First-principles data

calcium nickel zinc silicide (CaNiZnSi2) (space group I-4m2), (001) facet, top layer a half layer of Ca, then Si by r2SCAN => electron work function 2.5 eV
zirconium chromium silicide (Zr2Cr4Si5) (space group Ibam), (110) facet, top layer Si, then Si by r2SCAN => electron work function 5.0 eV